When the (110) facet of Heusler Fe2VAl (spin-restricted) is calculated with DFT-PBEsol, the vacuum work function is 4.80 eV. When the (01-15) facet of rhombohedral Fe2Co4GaSi (R-3m, #166) is calculated with DFT-r2SCAN, the vacuum work function is 4.57 eV. We ran DFT-r2SCAN on the (111) facet of cubic LiCu (Fd-3m, #227) and found that its vacuum work function is 2.56 eV. We ran r2SCAN+rVV10 on the (021) facet of orthorhombic CaAg2Bi2 (Cmcm, #63) and found that its vacuum work function is 4.34 eV. We ran DFT-r2SCAN on the (10-17) facet of rhombohedral Co3Ru4 (R-3m, #166) and found that its vacuum work function is 4.74 eV. We ran r2SCAN+rVV10 on the (301) facet of tetragonal Ta8W (I4/mmm, #139) and found that its vacuum work function is 4.94 eV. We ran DFT-r2SCAN on the (11-28) facet of hexagonal SmNiP (P6_3/mmc, #194) (spin-restricted) and found that its vacuum work function is 3.38 eV. We ran DFT-r2SCAN on the (105) surface of Hf5MnZn4 (P4/mmm) (no spin) and found that its vacuum work function is 4.28 eV. When the (150) surface of LaGe (Cmcm) is calculated with DFT-r2SCAN, the vacuum work function is 2.78 eV. We ran DFT-r2SCAN on the (001) facet of orthorhombic Cu7Ag (Pmmm, #47) and found that its vacuum work function is 4.29 eV. When the (110) facet of orthorhombic Ti4ZnGa3 (Fmmm, #69) is calculated with DFT-r2SCAN, the vacuum work function is 4.39 eV. We ran DFT-r2SCAN on the (10-12) facet of trigonal Mn4FeGe3 (P-31m, #162) and found that its vacuum work function is 4.39 eV.